DFT results

Compound  Space group  Method  Result  experiment
Y₂Hf₂O₇ pyrochlore  -  HSE06 hybrid DFT  ε_∞ 3.97; refractive index n 1.99; birefringence 0.000; sub-bandgap reflectance 0.110; optical polarizability 17.0 Å³ per formula unit  -
La₄Ga₆O₁₅  Ima2  r2SCAN meta-GGA  ε_∞ 3.85; ionic part of the relative permittivity 17.3; refractive index n 1.96; birefringence 0.038; sub-bandgap reflectance 0.105; optical polarizability 39.4 Å³ per formula unit  -
LiZnAsO4·H2O  Pna21  r2SCAN meta-GGA  ε_∞ 2.64; ionic part of the relative permittivity 4.42; refractive index n 1.62; birefringence 0.036; sub-bandgap reflectance 0.057; optical polarizability 9.75 Å³ per formula unit  -
LaCoTeO6  P312  r2SCAN+U  ε_∞ 4.28; ionic part of the relative permittivity 9.17; refractive index n 2.07; birefringence 0.153; sub-bandgap reflectance 0.121; optical polarizability 14.5 Å³ per formula unit  -
TlBr  Cmcm  r2SCAN and r2SCAN+rVV10  ε_∞ 5.37; ionic part of the relative permittivity 14.1; refractive index n 2.32; birefringence 0.144; sub-bandgap reflectance 0.158; optical polarizability 9.26 Å³ per formula unit  TlBr (CsCl type, Pm-3m): electronic permittivity = 5.41; TlBr (cubic, Pm-3m): refractive index = 2.418 (at 589 nm)
Rb₃NaBe₂F₈  P-3m1  HSE06 hybrid DFT  ε_∞ 1.93; refractive index n 1.39; birefringence 0.002; sub-bandgap reflectance 0.026; optical polarizability 11.9 Å³ per formula unit  -
BaCuV₂O₇  Pnma  HSE06 hybrid DFT  ε_∞ 3.76; refractive index n 1.94; birefringence 0.111; sub-bandgap reflectance 0.102; optical polarizability 17.7 Å³ per formula unit  -
NaBa₄B₃N₆  Im-3m  r2SCAN meta-GGA  ε_∞ 4.04; ionic part of the relative permittivity 12.5; refractive index n 2.01; birefringence 0.000; sub-bandgap reflectance 0.113; optical polarizability 29.8 Å³ per formula unit  -